Computed values

compound  space group  system  functional  remark  result
(1 0 1) TiMg surface  P4/nmm  10.9 Å film  PET-OMat-S (machine-learned potential)  -  specific surface energy 1.23 J m-2
LaSbP2  Cm  Ba substituting for La, 16.7% Ba  DFT-r2SCAN  -  unit cell dimension a 11.53 Å; cell length b 3.975 Å; lattice parameter c 4.442 Å; mean distance between the dopant and its 9 nearest neighbours 3.292 Å; relative change in volume per atom 2.672 %
Ti5Ge3O  P63/mcm  substitutional Zr impurity at the Ti site (8-fold site), 1 in 20  mBEEF  -  electronic DOS in a window of about ±0.4 eV centered on the Fermi energy 0.546 states/eV per atom
BaZnO2  Cmcm  neutral O vacancy (site 2 of 2), 32-atom cell  DFT-PBEsol  -  calculated maximum bandgap in the neighbourhood of the Fermi energy 1.859 eV; calculated energy gap between occupied and unoccupied states 1.859 eV
(10-10) Sn6AuCo surface  R-3  9.1 Å film  HSEsol  doubtful: the cells may differ in a second way, such as a distortion that only some of them made, so their differences needn't come from the stated change  WF 4.16 eV
CrMo2NbN4  P3m1  substitutional vanadium impurity at the Nb site, 1 in 4  DFT-HSE06  -  electronic DOS in a window of about ±0.4 eV centered on the Fermi energy 0.380 states/eV per atom
BaCF  C2/m  substitutional B impurity at the C site, 1 in 8  DFT-r2SCAN  -  cell spin magnetic moment 1 Bohr magnetons; maximum local spin moment 0.186 Bohr magnetons
VHf4TaC6  P1  neutral V-on-Hf antisite (site 3 of 4), 36-atom cell, from the pure elements  r²SCAN+SOC  doubtful: it includes the strain energy of another functional's geometry  formation enthalpy 1.90 eV
(1 0 0) Ga2In3As2Sb3 surface  I-4m2  4.4 Å film  HISS  -  calculated minimum vertical band gap 1.166 eV
Ru5NiAl6  P4/mmm  -  DFT-PBEsol  -  electronic DOS in a window of about ±0.4 eV centered on the Fermi energy 0.642 states/eV per atom
HfBaAs2  R-3m  -  PET-OMat-S (machine-learned potential)  without LO-TO splitting  highest phonon wavenumber at q = 0 (without LO–TO splitting) 190 cm⁻¹
Al4Sc3YN8  Cm  neutral Al vacancy (site 4 of 4), 48-atom cell  r²SCAN+D3(BJ)  doubtful: the moment doesn't fit the electron count, so bands are partly filled on this k-mesh  cell spin magnetic moment 2.201 Bohr magnetons; maximum local spin moment 0.463 Bohr magnetons
AlZr4C3  P63/mmc  neutral C interstitial, 48-atom cell, from the pure elements  DFT-PBEsol  -  formation enthalpy 0.54 eV
ZnCuLuAs2  P3m1  neutral Zn vacancy, 30-atom cell, from the pure elements  DFT-r2SCAN  -  formation enthalpy 0.86 eV
(1 0 0) MgRbSb surface  P4/nmm  17.0 Å film  DFT-HSE06  -  EA 2.29 eV
TiCu2Al  Fm-3m  (110) surface, 8.4 Å film  DFT-HSE06  -  electronic DOS in a window of about ±0.2 eV centered on the Fermi energy 0.422 states/eV per atom
SiGeS4  I41/a  -  HSE06+D3(BJ)  -  conduction-band effective mass 0.38 mₑ
scheelite HfGeO4  -  substitutional W impurity at the Ge site, 1 in 4  mBEEF  doubtful: it includes the strain energy of another functional's geometry  substitution energy E_sub 1.50 eV
AgCoF4  Cmmm  (010) surface, 14.5 Å film  vdW-DF2  not the ground state; doubtful: it includes the strain energy of another functional's geometry  specific surface energy 0.21 J m-2
Hf3Mn8Al  P3m1  -  DFT-PBEsol  -  unit cell dimension a 4.777 Å; lattice parameter c 7.925 Å
(11-20) Sr2TeBr2 surface  P-3m1  7.1 Å film  DFT-HSE06  -  calculated band gap 3.07 eV
CoLaPoO6  P312  neutral La interstitial, 27-atom cell  DFT-r2SCAN  doubtful  cell spin magnetic moment 1 Bohr magnetons; maximum local spin moment 0.095 Bohr magnetons
(0 0 1) Al2Cr surface  I41/amd  5.8 Å film  DFT-r2SCAN  -  specific surface energy 1.53 J m-2
RbKAsOF5  Imm2  -  DFT-r2SCAN  doubtful  directionally averaged hole effective mass (harmonic mean) 3.462 mₑ
TiCr2  Fd-3m  Mn substituting for Ti, 1 in 8  LAK  -  electronic DOS in a window of about ±0.4 eV centered on the Fermi energy 0.665 states/eV per atom; spin polarization near EF 20.31 %; cell spin magnetic moment 2.556 Bohr magnetons; maximum local spin moment 3.476 Bohr magnetons
VTa5CN5  P3m1  neutral Ta vacancy (site 2 of 5), 48-atom cell, from the pure elements  DFT-PBEsol  -  formation enthalpy 3.90 eV
Pd6Au2Ag  C2/m  -  DFT-r2SCAN  -  electronic DOS in a window of about ±0.4 eV centered on the Fermi energy 1.167 states/eV per atom
Mg3La  P63/mmc  (0001) surface, 10.5 Å film  sX-LDA  -  WF 3.39 eV
Ga2Pt2SrBa  P-3m1  -  DFT-r2SCAN  doubtful: the k-mesh, or the interpolation on it, may be too coarse  unit cell dimension a 4.377 Å; lattice parameter c 9.118 Å
Pd13Ni2  P-1  neutral Pd vacancy (site 4 of 7), 30-atom cell  DFT-r2SCAN  -  electronic DOS in a window of about ±0.4 eV centered on the Fermi energy 1.123 states/eV per atom; spin polarization near EF -36.77 %; cell spin magnetic moment 13.04 Bohr magnetons; maximum local spin moment 1.264 Bohr magnetons
Pt2RhB  Pmmn  -  BEEF-vdW  -  electronic DOS in a window of about ±0.4 eV centered on the Fermi energy 0.699 states/eV per atom
GaIn6ScN8  Pm  neutral Ga-on-In antisite (site 5 of 6), 32-atom cell  DFT-HSE06  -  average displacement of first-nearest-neighbor atoms away from the defect site -0.141 Å; maximum host-atom displacement Δr_max 0.153 Å